Computed values

At the DFT (r2SCAN) level, lanthanum fluoride molybdate (LaMoO₄F) (C2/m) shows an electric field gradient V_zz at La of -8.83 ×10²¹ V/m², an asymmetry parameter η of the La EFG tensor of 0.03, a La quadrupolar coupling constant C_Q (absolute value) of 44.0 MHz, a highest La NQR frequency of 9.42 MHz, an electric field gradient V_zz at Mo of 6.94 ×10²¹ V/m² and an asymmetry parameter η of the Mo EFG tensor of 0.41.
At the r2SCAN+rVV10 level, Ba₂GeS₁₀Sb₄ (P4₂/mbc) shows a band gap pressure coefficient of -114 meV/GPa, a calculated volume deformation potential of the band gap a_V of 2.97 eV, a calculated change in the smallest direct energy gap per unit volumetric strain of 2.97 eV and a bulk modulus B of 26.1 GPa.
At the DFT (r2SCAN) level, the yttrium silver tin sulfide YAg₂SnS₄ (I-4m2) shows a formation enthalpy of -0.92 eV/atom.
According to r2SCAN+rVV10, BaGa2PaBr8 (P2/m) has a density of states effective mass for electrons of 7.8 mₑ, an effective density of states in the conduction band at 300 K of 5.5e+20 cm⁻³, a splitting between the lowest CB and the next like-spin CB of 0.00 eV, a spin splitting between the conduction band edges of 0.47 eV, a m_dh* of 18 mₑ and an effective DOS N_v (T = 300 K) of 1.9e+21 cm⁻³.
According to DFT (r2SCAN), the Mg-Ga-Al compound MgGa₄Al (C2/m) has a formation enthalpy of 0.03 eV/atom.
At the DFT (r2SCAN) level, Mg2RhGa3 (P63/mmc) shows an interband ε_2 at 3 eV of 17 and an interband ε_2 at 5 eV of 9.6.
According to DFT (r2SCAN), the zirconium platinum phosphide Zr₆Pt₂P (P-62m) has an electronic density of states at the Fermi level N(E_F) of 0.82 per eV per atom.
According to DFT (r2SCAN), Ca2Cu2Sn (C2/c) has an electronic density of states at the Fermi level N(E_F) of 0.25 per eV per atom.
According to r2SCAN+rVV10, GeNb₂Te₄ (P2₁/c) has an elastic modulus c44 of 12.4 GPa, an elastic modulus c55 of 8.8 GPa, an elastic modulus c66 of 64.6 GPa, an elastic modulus c15 of -2.6 GPa, an elastic modulus c25 of 3.0 GPa and an elastic modulus c35 of 0.0 GPa.
At the DFT (r2SCAN) level, WMnRh6 (P4/mmm) shows an interband ε_2 at 3 eV of 29 and an interband ε_2 at 5 eV of 6.8.
According to DFT (r2SCAN), molybdenum tetraphosphide (MoP₄) (C2/c) has an electric field gradient V_zz at Mo of 9.48 ×10²¹ V/m², an asymmetry parameter η of the Mo EFG tensor of 0.14, a Mo quadrupolar coupling constant C_Q (absolute value) of 5.04 MHz and a highest Mo NQR frequency of 1.51 MHz.
According to DFT (r2SCAN), SrMg6Zn3 (P21/m) has an elastic modulus c44 of 26.5 GPa, an elastic modulus c55 of 18.2 GPa, an elastic modulus c66 of 34.5 GPa, an elastic modulus c15 of -12.8 GPa, an elastic modulus c25 of 3.2 GPa and an elastic modulus c35 of 7.8 GPa.
According to DFT (r2SCAN), the lutetium nickel silicide LuNiSi₃ (Cmmm) has an average net Bader charge per Lu atom of 1.64 e, an average net Bader charge per Ni atom of -1.12 e and an average net Bader charge per Si atom of -0.17 e.
At the DFT (r2SCAN) level, KBeScS3 (Cmcm) shows a bandgap (r2SCAN, SOC not included) of 2.40 eV.
At the DFT (r2SCAN) level, L21 AlTiZr₂ shows a CIELAB lightness L* of 77, a redness (a*) of -2, a colour coordinate b* of -1 and a chroma C* of 2.
At the r2SCAN+rVV10 level, PoSeTh (Pnma) shows an electric field gradient V_zz at Th of -9.02 ×10²¹ V/m², an asymmetry parameter η of the Th EFG tensor of 0.29, a Th quadrupolar coupling constant C_Q (absolute value) of 678 MHz, a highest Th NQR frequency of 200 MHz, an electric field gradient V_zz at Po of -17.1 ×10²¹ V/m² and an asymmetry parameter η of the Po EFG tensor of 0.19.
According to DFT (r2SCAN), Ge₄Si₂Sr₃ (C2/m) has a hyperbolic window width of 0.00 eV and a mean interband ε″ (800–2500 nm) of 29.
According to DFT (r2SCAN), CaYAuSn (F-43m) has an unscreened plasma frequency of 3.37 eV, an RMS Fermi velocity of 5.99 ×10⁵ m/s and a resistivity–mean free path product (ρλ) of 28.5 ×10⁻¹⁶ Ω m².
At the DFT (r2SCAN) level, In12Ga3Sn (Pmmm) shows a PDOS(E_F) of indium 5s orbitals per eV per atom of In of 0.13, a PDOS(E_F) of indium 5p orbitals per eV per atom of In of 0.28, a PDOS(E_F) of gallium 4s orbitals per eV per atom of Ga of 0.11, a PDOS(E_F) of gallium 4p orbitals per eV per atom of Ga of 0.33, a PDOS(E_F) of tin 5s orbitals per eV per atom of Sn of 0.086 and a PDOS(E_F) of tin 5p orbitals per eV per atom of Sn of 0.45.
According to DFT (r2SCAN), Zr6Ru5Pt (Immm) has an unscreened plasma frequency of 3.79 eV, an RMS Fermi velocity of 3.89 ×10⁵ m/s, a resistivity–mean free path product (ρλ) of 14.9 ×10⁻¹⁶ Ω m², a minimum plasma energy ħω_p of 3.78 eV, a maximum plasma energy ħω_p of 3.81 eV and a ρλ product along the best axis of 14.3 ×10⁻¹⁶ Ω m².
At the DFT (r2SCAN) level, ScRuCuGa (F-43m) shows an average net Bader charge per Sc atom of 1.50 e, an average net Bader charge per Ru atom of -1.18 e, an average net Bader charge per Cu atom of -0.39 e and an average net Bader charge per Ga atom of 0.07 e.
According to r2SCAN + spin-orbit coupling, LaGaOS2 (Pca21) has a valence-band spin-splitting energy of 0.00 meV and an energy separation of the spin-split conduction bands of 0.00 meV.
At the DFT (r2SCAN) level, RbKFe4S6 (Amm2) shows a volume per atom of 23.6 A^3/atom.
According to DFT (r2SCAN), the tantalum niobium nickel phosphide TaNb₄Ni₄P₄ (I4/m) has an interband ε_2 at 0.5 eV of 58, an interband ε_2 at 0.75 eV of 51, an interband ε_2 at 1 eV of 42, an interband ε_2 at 1.25 eV of 32, an interband ε_2 at 1.5 eV of 30 and an interband ε_2 at 2 eV of 23.